According to optB88-vdW, La5Ir2 in C2/c has a mean density of states in a window of roughly ±0.4 eV centred on EF of 1.109 states/eV per atom.
At the HISS level, the neutral Zn vacancy (9-fold site) in hexagonal Zn4Mg6Sr in P-6m2, no. 187 (33-atom cell) shows a mean density of states in a window of roughly ±0.4 eV centred on EF of 0.326 states/eV per atom.
At the DFT-LDA level, orthorhombic Cu2SrO3 in Pmmn, no. 59 shows a mean density of states in a window of roughly ±0.4 eV centred on EF of 0.300 states/eV per atom.
According to DFT (PBEsol), monoclinic Bi3Hf2Sb3 in Cm, no. 8 has a mean density of states in a window of roughly ±0.4 eV centred on EF of 0.477 states/eV per atom, a G_VRH of 39.37 GPa, an isotropic Young's modulus in the Voigt–Reuss–Hill (VRH) scheme of 100.6 GPa, a max. Γ phonon freq. (computed cell) of 158.3 cm^-1, a mixing energy relative to HfBi3 and HfSb3 in the Cmcm structure of 9.466 meV/atom and a Poisson's ratio νH in the Hill approximation of 0.277.
At the HSE12s level, Ta4Nb4CN3 in P3m1 shows a mean density of states in a window of roughly ±0.4 eV centred on EF of 0.351 states/eV per atom.
According to DFT (r2SCAN), a neutral Zr vacancy (site 3 of 6) in Zr2CN in P3m1 (36-atom cell) has a mean density of states in a window of roughly ±0.4 eV centred on EF of 0.214 states/eV per atom.
According to vdW-DF3-opt1, the neutral O interstitial in monoclinic AlAg in C2/m, no. 12 (24-atom cell) has a mean density of states in a window of roughly ±0.4 eV centred on EF of 0.261 states/eV per atom.
According to DFT (PBEsol), tetragonal Cr5TiSi2 in P-4m2, no. 115 has a mean density of states in a window of roughly ±0.4 eV centred on EF of 0.626 states/eV per atom and a mixing energy relative to Ti3Si and Cr3Si in the Pm-3n structure of -8.665 meV/atom.
According to BEEF-vdW, tetragonal Al5Ni3Ru3Ta in P4mm, no. 99 has a mean density of states in a window of roughly ±0.4 eV centred on EF of 0.527 states/eV per atom.
According to BEEF-vdW, the neutral Ir vacancy (site 3 of 4) in tetragonal Ir9Ta2Zr in P4/mmm, no. 123 (24-atom cell) has a mean density of states in a window of roughly ±0.4 eV centred on EF of 0.633 states/eV per atom.
According to rev-vdW-DF2, Cu substituting for Pd in CaPdRuGe2 in I-4m2 (1 in 5) has a mean density of states in a window of roughly ±0.4 eV centred on EF of 0.461 states/eV per atom.
At the DFT (PBEsol) level, the neutral Zn vacancy (next to 1 Ga and 2 Zn) in orthorhombic GaZn3Hf2 in Pmm2, no. 25 (36-atom cell) shows a mean density of states in a window of roughly ±0.4 eV centred on EF of 0.486 states/eV per atom.